* gaseous NHSiMe3⁺, rearranged, cation of: trimethylsilylaminyl radical: ωB97M-V//ωB97X-D3(BJ) ground-state spin multiplicity 1
* unpassivated surface of amorphous InGaZnO4, etch step *ZnBr + HBr(g) → *ZnBr-Br + H (on 1 O) (HBr splitting its H-Br bond; once the site has reacted with 1 HBr), at a site with one Zn that starts bonded to O at 1.95, O at 2.03, O at 2.04 and Br at 2.41 Å, 1.16 nm² cell: r2SCAN+rVV10 (remark: one patch of a glass that a learned potential made; charges from the smooth valence density) Bader charge of the reacting Zn atom at the transition state 1.23 e, Bader charge of the reacting O atom at the transition state -1.24 e, Bader charge of the reacting Br atom at the transition state -0.45 e, Bader charge of the reacting H atom at the transition state 0.37 e
* pristine ruthenium (0001) substrate, C atom (in C3H9Si; bonded to 3 H and Si; one of 3 alike) of the adsorbed product of the step SiMe3(NMe2) → SiMe3* + NMe2*, adsorbed at a surface density of 0.99 × 10¹⁴ per cm²: RPBE ΔSCF on r2SCAN+rVV10 geometries (remark: not checked against measurements; the product may have lower forms) core-level C 1s binding-energy shift (relative to C bonded to 3 H and Si in gaseous SiMe3(NMe2), after adding the adsorbate-free surface's work function) -1.42 eV
* TiN(111) covered by a complete O layer continuing the N sublattice, with H on one third of the O atoms, reaction O-H* + MoCp2H2 → O-MoH(C5H5)2* + H2 (MoCp2H2 = bis(cyclopentadienyl)dihydridomolybdenum), 0.93 nm² of surface per supercell: optB88-vdW//r2SCAN+rVV10 (remark: not checked against measurements) reaction energy (from the separated reactants to the separated products) 0.37 eV
* FSG (SiOF) with 7 at.% F (modeled as Si36F8O68), reaction Si-O + NH3 → Si-NH2 + H-O of one molecule with one Si-O bond, at a typical Si–O–Si linkage of 142°, breaking bond 1.62 Å, target Si bonded to 4 O, leaving O to 2 Si: r2SCAN+rVV10 (remark: this method missed its lab check on reaction energies; the glass is a bond-switching model) reaction energy (from the free gas and the empty glass, negative if favourable) 0.83 eV
* layered hexagonal AlN alloyed with Gd (16.7% of the cation sublattice), flat layers imposed, Al40Gd8N48 SQS supercell, one configuration, coherent with wurtzite (0001) at +3% biaxial strain: DFT-PBEsol (remark: not checked against measurements) energy relative to the wurtzite film 214.9 meV per formula unit
* CH3N(ads) → CH2N(ads) + H(ads) on the Mo(110) surface: rev-vdW-DF2 C-H distance in the transition state (breaking bond) 1.56 Å, magnitude of the transition state's imaginary frequency (rigid slab) 942 cm-1, net Bader charge on the adsorbate in the transition state -1.02 e, zero-point correction to the forward barrier -0.13 eV
* w-AlN, aluminum monovacancy, charge -1, spin 1, about Cs symmetry, nucleus: Al with 4 N at 1.87 to 1.89 Å, 1.87 Å from the atom with the most spin, mean of 2 alike: DD-PBE0 on HSE06 geometries (remark: the isotropic part lacks core polarization) isotropic ²⁷Al hyperfine coupling a -14.2 MHz, axial ²⁷Al hyperfine coupling b (A∥ = a + 2b) 0.58 MHz
* amorphous In-Zn oxide (In:Zn = 1:3), Zn atom (bonded to 4 O; 3.00 Å from the defect) at an O vacancy holding one H (charge -1; as H on metal; the missing O was bonded to 3 In and 1 Zn; nearest metals In at 1.7 Å, Zn at 2.0 Å, Zn at 2.2 Å, Zn at 2.7 Å and Zn at 3.0 Å): DFT (r2SCAN) (remark: not checked against measurements; a learned potential made the glass; it may ionize in a larger cell; metals trap two of the electrons, and in HSE06 such forms are almost never as stable as charge +1; without the cell's charged background, about 0.2 eV higher per unit of positive charge; with the core hole its sign may differ) initial-state Zn 1s binding-energy shift (relative to its element's mean in the defect-free film) 0.25 eV, initial-state Zn 1s binding-energy shift (relative to the same atom without the defect) 0.18 eV
* elementary step Mo(NH3)(PF3)2* → Mo(NH2)(PF3)2* + H* on β-Mo2N(001) (Mo/N termination): harmonic transition-state theory on rev-vdW-DF2 (remark: this method missed its lab check on barriers) log10 of the forward rate constant in s⁻¹ (200 °C) 4.7, log10 of the forward rate constant in s⁻¹ (300 °C) 6.1, log10 of the forward rate constant in s⁻¹ (400 °C) 7.1, log10 of the backward rate constant in s⁻¹ (300 °C, per site at unit coverages) 0.3
* decomposition of adsorbed Si2H6 to adsorbed SiH3SiH2 and adsorbed H on silicon-terminated C54 TiSi2(111) with 8.8 preadsorbed bromine atoms per square nanometer, slab area 1.36 × 10⁻¹⁴ cm² per cell: optB88-vdW//rev-vdW-DF2 (remark: not checked against measurements; the surface itself rearranges; the layer rearranges into a higher form than its reference, and a lower one may exist; an adsorbed state may be short-lived; the layer has a lower arrangement that the search missed; the search may have missed a lower arrangement of the layer; may include a further rebuilding of the surface; the layer is metastable) reaction energy (each species adsorbed separately) 0.39 eV
* clean (111) surface of copper, reaction HfCl4 → HfCl3* + Cl* at a full inhibitor layer of ethanol (bound by EtOH → C2H5O* + ½ H2; 4.7 per nm²), 1.48 nm² of surface per supercell: rev-vdW-DF2//r2SCAN+rVV10 (remark: not checked against measurements; includes a rearrangement of the surface; the inhibitors move aside, over an unknown barrier; the top may be a constrained point on the way into the layer) transition-state energy (relative to the separated reactants) 0.18 eV, shift of the transition-state energy by the inhibitor (inhibited less uninhibited surface, each at its best site) 0.82 eV
* gaseous Sn(NMe2)2⁺, doublet, cation of: bis(dimethylamido)tin: ωB97X-D3(BJ) Hirshfeld charge on the Sn atom 0.57 e, least positive Hirshfeld charge on one dimethylamido ligand 0.02 e, most positive Hirshfeld charge on one dimethylamido ligand 0.41 e, Hirshfeld spin population on the Sn atom 0.01, lowest Hirshfeld spin population on one dimethylamido ligand 0.03, highest Hirshfeld spin population on one dimethylamido ligand 0.95
* otherwise clean Si(001)-2×1, reaction AsHC(CH3)3* → AsH* + H* + CH2C(CH3)2(g) (β-hydride elimination; the group's β H atom goes to a surface Si atom that is two bonds from its site) at the two atoms of one dimer (Si-AsHC(CH3)3 and Si-H), 2.36 nm² cell: transition-state theory on RPBE//r2SCAN+rVV10 (remark: not checked against measurements; a bare dimer is flat rather than buckled in some state) log10 of the rate constant of crossing the barrier in s⁻¹ (400 °C) 3.4, log10 of the rate constant of crossing the barrier in s⁻¹ (600 °C) 5.7, log10 of the rate constant of crossing the barrier in s⁻¹ (800 °C) 7.1, log10 of the rate constant of crossing the barrier in s⁻¹ (1000 °C) 8.1
* metal-insulator-metal stack of monoclinic (010) HfO2 with (001) TiN electrodes, O atom (bonded to 1 Ti at 1.79 Å and 1 Hf at 1.99 Å with an angle of 148°; bonded to the added Ti; 4.2 Å into the monoclinic HfO2(010) from the electrode's outer plane) at Ti on Hf's site (3.3 Å into the monoclinic HfO2(010) from the electrode's outer plane) in a stack: r2SCAN ΔSCF (remark: atoms' shifts narrowly missed their lab check; one small model of the interface; the stack has a lower, rebuilt form; includes a wider rearrangement of the stack; the shift's zero is unsure by a few tenths of an eV) core-level O 1s binding-energy shift (relative to the mean line 3 to 5.5 Å from the metal in the monoclinic HfO2(010) without the defect) -0.40 eV
* V_O plus 2 N replacing 2 neighboring O, near the a-Al2O3/a-InGaZnO4 heterointerface, in the amorphous InGaZnO4, 1.5 Å away from interface 1: DFT (r2SCAN) (remark: one site in one model; one charge is only metastable; the glass itself may hold the carrier; the same calculation in HSE06 missed its lab check) transition level above valence band of amorphous InGaZnO4 (+2/+1) 1.94 eV
* freestanding polar orthorhombic (Pmn2_1) HfO2 (110) slab with 5 cation layers, indexing cell 3.4 × 5.1 × 3.8 Å, biaxial strain: -3%, adsorbates: none: r2SCAN+rVV10 (remark: not checked against measurements; the k-mesh can miss a band edge) ionisation energy (mean of both faces) 7.26 eV, electron affinity (mean of both faces) 2.81 eV, calculated band gap (counting any surface states) 4.5 eV
* the gas-phase reaction TiI(NMe2)3 → Ti(NMe2)3 + I: ωB97M-V//PBE0-D3(BJ) (remark: unsure, as CCSD(T) disagrees) bond dissociation enthalpy at 298 K 315.0 kJ/mol, Gibbs energy of reaction at 298 K and 1 bar 272 kJ/mol, Gibbs energy of reaction at 500 K and 1 bar 243 kJ/mol, Gibbs energy of reaction at 700 K and 1 bar 214 kJ/mol
* gaseous Ti(NMe2)2, name: bis(dimethylamido)titanium: PBE0-D3(BJ)//ωB97X-D3(BJ) (remark: the singlet is spin-contaminated, so the true gap is probably about twice this) electronic energy of the singlet relative to the triplet 0.34 eV
* Cd on Sn's site in free-standing monolayer 1T-SnSe2: hybrid DFT (HSE06) (remark: not checked against measurements) formation energy when neutral (from hcp Cd and α-Sn) 1.18 eV
* amorphous Si3N4 with 4.3×10¹⁴ cm⁻² NH2 and 4.3×10¹⁴ cm⁻² NH, ethanethiol adsorbed, 1.16 nm² of surface per supercell: rev-vdW-DF2//r2SCAN+rVV10 (remark: not checked against measurements; one patch of a glass that a learned potential made; the slab has a lower form) molecular adsorption energy (negative if bound) -0.62 eV
* gaseous NbCl, name: niobium monochloride: ωB97X-D3(BJ) zero-point energy 0.024 eV, harmonic wavenumber 394 cm-1
* [Ce(C2O4)2(H2O)4]- in aqueous media, dodecahedral, doublet, ligand bound by 4 carboxyl O; ligand, in any protonation state: oxalate: ωB97M-V/SMD//B3LYP-D4 with no outer waters intrinsic atomic orbital charge on Ce 1.40 e, mean intrinsic atomic orbital charge per oxalate ligand -1.49 e, mean intrinsic atomic orbital charge per water ligand 0.14 e, intrinsic atomic orbital charge on the most positive H 0.426 e, spin population on Ce 1.01
* aqueous cleavage of the Si-F bond of Si(OSiH3)3-F (a cluster model of fluorinated SiO2) by OH⁻, 3 additional explicit water molecules, 1 M etchant, associative mechanism: PBE0-D3(BJ)/SMD//B3LYP-D4 (remark: this method missed its lab check; no saddle was found, so a constrained structure stands in for it) Gibbs energy of the first transition state relative to the separated reactants (Si-O forms, 25 °C) 47.6 kJ/mol